DFT results

Task: estimate the r²SCAN result for AcSr2NaO4 (P2/m).
Answer: electron density of states mass 0.77 m_e, effective density of conduction states at 300 K 1.7e+19 per cm³, distance to the next conduction band 0.67 eV, hole mass 1.2 m_e, hole density of states mass 3.9 m_e and effective density of valence states at 300 K 1.9e+20 per cm³

Q: What does r²SCAN give for Rb2In4O7 (P-31m)?
A: The electron density of states mass is 0.28 m_e, the effective density of conduction states at 300 K is 3.7e+18 per cm³, the distance to the next conduction band is 3.19 eV, the hole mass is 3.4 m_e, the hole density of states mass is 10 m_e and the effective density of valence states at 300 K is 8.5e+20 per cm³.

Q: What does r²SCAN give for AlCuBa2F9 (P21)?
A: The electron density of states mass is 11 m_e, the effective density of conduction states at 300 K is 9e+20 per cm³, the distance to the next conduction band of its spin is 0.00 eV, the distance to the conduction bottom of the other spin is 4.00 eV, the hole mass is 17 m_e and the hole density of states mass is 7.8 m_e.

Task: estimate the r²SCAN result for HgRb3F6 (P21/c).
Answer: electron density of states mass 27 m_e, effective density of conduction states at 300 K 3.5e+21 per cm³, distance to the next conduction band of its spin 0.00 eV, hole mass 31 m_e, hole density of states mass 15 m_e and effective density of valence states at 300 K 1.5e+21 per cm³

Q: What does r2SCAN+U give for Cr2Ga4O9 (P-3c1)?
A: The electron density of states mass is 6.5 m_e, the effective density of conduction states at 300 K is 4.1e+20 per cm³, the distance to the next conduction band of its spin is 0.00 eV, the hole mass is 5.2 m_e, the hole density of states mass is 6.3 m_e and the effective density of valence states at 300 K is 4e+20 per cm³.

Task: estimate the r2SCAN+rVV10 result for C10H14F3NO3S (P21).
Answer: electron density of states mass 19 m_e, effective density of conduction states at 300 K 2.1e+21 per cm³, distance to the next conduction band 0.00 eV, hole mass 4.9 m_e, hole density of states mass 6.1 m_e and effective density of valence states at 300 K 3.8e+20 per cm³

When Ge (Fd-3m) is measured, the hole mass is 0.34 m_e (density-of-states, split-off band included).
Task: estimate the r²SCAN result for Ge (germanium) (P43212).
Answer: electron density of states mass 0.28 m_e, effective density of conduction states at 300 K 3.7e+18 per cm³, distance to the next conduction band 0.31 eV, hole mass 0.30 m_e, hole density of states mass 1.8 m_e and effective density of valence states at 300 K 6.1e+19 per cm³

Q: What does r²SCAN give for Cu2GdCeO2S2 (P4mm)?
A: The electron density of states mass is 1.3 m_e, the effective density of conduction states at 300 K is 3.6e+19 per cm³, the distance to the next conduction band of its spin is 0.52 eV, the distance to the conduction bottom of the other spin is 0.36 eV, the hole mass is 22 m_e and the hole density of states mass is 9.5 m_e.

Q: What does r2SCAN+rVV10 give for Mg4Te3Se (R3m)?
A: The electron density of states mass is 0.23 m_e, the effective density of conduction states at 300 K is 2.9e+18 per cm³, the distance to the next conduction band is 1.24 eV, the hole mass is 1.3 m_e, the hole density of states mass is 2.7 m_e and the effective density of valence states at 300 K is 1.1e+20 per cm³.

Task: estimate the r²SCAN result for Nd2US5 (Pnma).
Answer: electron density of states mass 0.48 m_e, effective density of conduction states at 300 K 8.3e+18 per cm³, distance to the next conduction band of its spin 0.14 eV, distance to the conduction bottom of the other spin 0.33 eV, hole mass 3.0 m_e and hole density of states mass 2.4 m_e

Task: estimate the r2SCAN+U result for MgMn6Nb4O18 (P3).
Answer: electron density of states mass 8.6 m_e, effective density of conduction states at 300 K 6.4e+20 per cm³, distance to the next conduction band of its spin 0.04 eV, distance to the conduction bottom of the other spin 1.23 eV, hole mass 9.9 m_e and hole density of states mass 7.3 m_e

Task: estimate the r2SCAN+rVV10 result for ScAgP2S6 (P-31c).
Answer: electron density of states mass 8.4 m_e, effective density of conduction states at 300 K 6.1e+20 per cm³, distance to the next conduction band 0.00 eV, hole mass 3.4 m_e, hole density of states mass 8.8 m_e and effective density of valence states at 300 K 6.6e+20 per cm³

Q: What does r2SCAN+rVV10 give for C8H10N4OS2 (P21)?
A: The electron density of states mass is 4.2 m_e, the effective density of conduction states at 300 K is 2.1e+20 per cm³, the distance to the next conduction band is 0.00 eV, the hole mass is 2.7 m_e, the hole density of states mass is 2.9 m_e and the effective density of valence states at 300 K is 1.3e+20 per cm³.

Task: estimate the r2SCAN+rVV10 result for Cs8I3Br5 (R-3m).
Answer: electron density of states mass 0.37 m_e, effective density of conduction states at 300 K 5.7e+18 per cm³, distance to the next conduction band 0.33 eV, hole mass 6.8 m_e, hole density of states mass 8.4 m_e and effective density of valence states at 300 K 6.1e+20 per cm³

Q: What does r2SCAN+U give for MnBaF6 (Fm-3m)?
A: The electron density of states mass is 31 m_e, the effective density of conduction states at 300 K is 4.3e+21 per cm³, the distance to the next conduction band of its spin is 0.00 eV, the hole mass is 18 m_e, the hole density of states mass is 35 m_e and the effective density of valence states at 300 K is 5.1e+21 per cm³.

Q: What does r2SCAN+U give for VCuKCl5 (C2/c)?
A: The electron density of states mass is 3.4 m_e, the effective density of conduction states at 300 K is 1.5e+20 per cm³, the distance to the next conduction band of its spin is 0.00 eV, the distance to the conduction bottom of the other spin is 1.73 eV, the hole mass is 2.3 m_e and the hole density of states mass is 1.2 m_e.